First-principles data

Q: What does r²SCAN give for triclinic Sr13Mg2 (P-1)?
A: The elastic constant (C45) is 0.5 GPa, the elastic constant (C46) is 2.1 GPa and the elastic constant (C56) is -0.6 GPa.

Task: estimate the r2SCAN with spin–orbit coupling result for trigonal Pb2(BO3)Br (P321).
Answer: valence spin splitting 69 meV, conduction spin splitting 130 meV and conduction spin splitting coefficient α 0.75 eV Å

Q: What does r²SCAN give for orthorhombic ZrAsTe (Immm)?
A: The bulk modulus is 69 GPa.

Task: estimate the r²SCAN result for orthorhombic Mg2FeIrGe2 (Ibam).
Answer: field gradient Vzz (Ge) -7.29 ×10²¹ V/m², field gradient's asymmetry (Ge) 0.11, quadrupole coupling size (Ge) 34.5 MHz and highest NQR line (Ge) 5.75 MHz

Task: estimate the r2SCAN shifted to the HSE06 gap result for orthorhombic KPbPdF6 (Imma).
Answer: refractive index at 589 nm (along a) 1.71, refractive index at 589 nm (along b) 1.92 and refractive index at 589 nm (along c) 1.72

Task: estimate the r²SCAN result for monoclinic Mg13Co (C2/m).
Answer: mean Bader basin volume (Mg) 15.6 Å³ and mean Bader basin volume (Co) 80.9 Å³

Q: What does r²SCAN give for tetragonal ordered Na1.5Li0.5Se (P-4m2)?
A: The energy above hull is 41 meV/atom, the cohesive energy is 2.91 eV/atom and the density is 2.68 g/cm³.

Q: What does r²SCAN give for Zr3Nb (Cmcm)?
A: The plasma frequency is 3.23 eV, the rms Fermi velocity is 2.81 ×10⁵ m/s, the resistivity times mean free path is 14.4 ×10⁻¹⁶ Ω m², the lowest plasma frequency is 2.95 eV, the highest plasma frequency is 3.41 eV and the resistivity times mean free path along best axis is 13.1 ×10⁻¹⁶ Ω m².

Q: What does r2SCAN+rVV10 give for monoclinic Zn(C2NF3)2(AsF6)2 (P21/c)?
A: The nearest neighbours (C–N) is 1.14 Å, the nearest neighbours (C–F) is 1.32 Å, the nearest neighbours (As–F) is 1.71 Å and the nearest neighbours (Zn–N) is 1.98 Å.

Q: What does HSE06 give for rhombohedral RbSnSb (R3m)?
A: The calculated least direct gap is 0.83 eV, the calculated band gap with spin-orbit coupling is 0.68 eV and the calculated least direct gap with spin-orbit coupling is 0.71 eV.

Task: estimate the r²SCAN result for tetragonal Cu4Zn3 (I4/mmm) (remark: elastically unstable).
Answer: density 8.63 g/cm³

Task: estimate the r²SCAN result for tetragonal Ti2Co2Ir2ZnGa (P-4m2).
Answer: nearest neighbours (Ir–Ga) 2.58 Å, nearest neighbours (Ti–Ir) 2.58 Å, nearest neighbours (Co–Zn) 2.59 Å and nearest neighbours (Ti–Co) 2.59 Å